DFT results

Crystal	Symmetry	Case	Functional	Result	lab value
Ti3NbN4	Pm-3m	-	PBEsol	density 6.301 g/cm³; mean distance to the nearest neighbour 2.128 Å; lattice constant a 4.256 Å; mean distance from the Nb site to its 6 nearest neighbours 2.128 Å	-
silver zinc tin sulfide (Ag2ZnSnS4)	I-42m, #121	-	PBEsol	density 4.927 g/cm³; mean distance to the nearest neighbour 2.391 Å; lattice constant a 5.474 Å; lattice constant c 11.88 Å; shortest distance from Sn to another atom 2.434 Å	a = 5.786, c = 10.829 Å (pirquitasite, stannite type); Ag2ZnSnS4 (pirquitasite, I-4): density 4.822 g/cm³ (calculated from X-ray cell, X-ray diffraction)
PbSi5N8	R-3m	-	PBE	density 5.673 g/cm³; mean distance to the nearest neighbour 1.870 Å; lattice constant a 5.691 Å; lattice constant c 14.39 Å; mean distance from the Pb site to its 6 nearest neighbours 2.152 Å	-
LiSbS2	P4/mmm, #123	under 4 GPa	PBEsol	density 4.338 g/cm³; mean distance to the nearest neighbour 2.581 Å; shortest distance from Li to another atom 2.581 Å	-
In2Ba	P4/nmm, #129	[110] axis strained uniaxially by -1.5%	PBEsol	density 6.172 g/cm³	-
halite (table salt)	-	[001] axis strained uniaxially by +2%	PBEsol	density 2.188 g/cm³; mean distance to the nearest neighbour 2.788 Å; shortest distance from Cl to its first shell of neighbours 2.788 Å; longest distance from Cl to its first shell of neighbours 2.853 Å; mean transverse strain -0.323 %	unstrained NaCl (rocksalt, Fm-3m): density 2.163 g/cm³ (single crystal)
TaVCN	P4/mmm	-	PBEsol	density 10.87 g/cm³; mean distance to the nearest neighbour 2.116 Å; lattice constant a 3.051 Å; lattice constant c 4.232 Å; mean distance from the V site to its 6 nearest neighbours 2.144 Å	-
ordered WSe0.5Te1.5	P3m1, #156	-	rev-vdW-DF2	density 9.503 g/cm³; mean distance to the nearest neighbour 2.677 Å; lattice constant a 3.475 Å; lattice constant c 13.86 Å; mean distance from the W site to its 6 nearest neighbours 2.691 Å	-
calcium fluoride (CaF2)	Fm-3m, #225	-1% (001) biaxial strain	PBEsol	density 3.292 g/cm³; mean distance to the nearest neighbour 2.339 Å; shortest distance from Ca to its first shell of neighbours 2.339 Å; longest distance from Ca to its first shell of neighbours 2.339 Å; strain normal to the (001) plane 0.595 %	unstrained CaF2 (fluorspar, Fm-3m): density 3.1 g/cm³ (approximate, natural mineral)
VBiCl	P3m1	-	rev-vdW-DF2	density 7.256 g/cm³; mean distance to the nearest neighbour 2.562 Å; lattice constant a 3.316 Å; lattice constant c 7.099 Å; mean distance from the V site to its 3 nearest neighbours 2.393 Å	-
Hf2Nb	P-3m1	-	PBE	density 11.65 g/cm³; mean distance to the nearest neighbour 2.943 Å; lattice constant a 3.220 Å; lattice constant c 14.28 Å; mean distance from the Nb site to its 12 nearest neighbours 3.039 Å	-
α-aluminum trifluoride	-	-	PBE	density 3.003 g/cm³; mean distance to the nearest neighbour 1.823 Å; lattice constant a 5.050 Å; lattice constant c 12.61 Å; mean distance from the Al site to its 6 nearest neighbours 1.823 Å	density 3.07 g/cm³ (288 to 298 K), a = 4.92 Å (hexagonal)
ordered PtSi0.25Ge0.75	R3, #146	-	PBE	density 13.05 g/cm³; mean distance to the nearest neighbour 2.533 Å; lattice constant a 7.241 Å; lattice constant c 8.630 Å; mean distance from the Pt site to its 13 nearest neighbours 2.998 Å	-
ordered AlP0.625As0.25Sb0.125	R3m, #160	-	PBEsol	density 3.030 g/cm³; mean distance to the nearest neighbour 2.395 Å; lattice constant a 3.959 Å; lattice constant c 77.77 Å; mean distance from the Al site to its 4 nearest neighbours 2.429 Å	-
Sr6CN2Te	P4/mmm, #123	-	PBEsol	density 4.546 g/cm³; mean distance to the nearest neighbour 2.705 Å; lattice constant a 5.010 Å; lattice constant c 10.09 Å; mean distance from the Te site to its 12 nearest neighbours 3.704 Å	-
Sn2MoTe6	C2/m, #12	-	rev-vdW-DF2	density 6.869 g/cm³; mean distance to the nearest neighbour 2.838 Å; lattice constant a 22.89 Å; lattice constant b 3.805 Å; lattice constant c 6.126 Å; β of the conventional cell 95.21 °	-